DFT results

According to PET-OMat-S (machine-learned potential), ordered Mg0.25Zn0.75S0.5Te0.5 in C2, No. 5 (-0.8% [100] uniaxial strain) has a volume of 25.3 Å³ per atom.

According to PET-OMat-S (machine-learned potential), Ni3Pb in Pm-3m, No. 221 has a volume of 13.7 Å³ per atom.